monoclinic Al3GaPAs3 (Pm) was studied in DD-RSH-CAM, where its calculated smallest direct gap equals 2.109 eV.
tetragonal SnCdAg2Te4 (I-42m) was studied in PET-MAD-S 1.6+D3(BJ) (machine-learned potential), where its volume equals 33.4 Å³/atom.
Within DFT-r2SCAN, orthorhombic MnCd4Se2Te3 (Imm2) (remark: not the ground state; without LO-TO splitting) is found to have a highest zone-center phonon frequency of 198 cm-1.
Bi3S3O2 (I4/mmm) (+2.4% biaxial strain in the (001) plane) was studied in PET-OMat-S+D3(BJ) (machine-learned potential), where its energy relative to the unstrained cell equals 12.83 meV/atom and its mean in-plane stress, positive in tension equals 3.989 GPa.
Within DFT-PBEsol, orthorhombic MgBa2O3 (Immm) is found to have a formation energy of -2.44 eV/atom.
AlBN2 (R3m) was studied in WC, where its calculated band gap equals 3.13 eV.
Within DFT-PBEsol, monoclinic Ti2ZrY3N6 (C2/m) is found to have a formation energy of -1.82 eV/atom.
Within DFT-PBEsol, Li2LaInTe4 (P2/m) (remark: without LO-TO splitting) is found to have a highest zone-center phonon frequency of 273 cm-1.
Within vdW-DF-C09, orthorhombic InPdSb (Fmmm) is found to have a formation energy of -0.28 eV/atom.
tetragonal In4PAsSb2 (P-42m) was studied in DFT-r2SCAN, where its volume equals 31.0 Å³/atom.
Within DFT-r2SCAN, SrCoIn2 (Cmcm) is found to have a formation energy of -0.15 eV/atom.
tetragonal V2YLaO8 (I-4m2) was studied in DFT-PBEsol, where its volume equals 14.0 Å³/atom.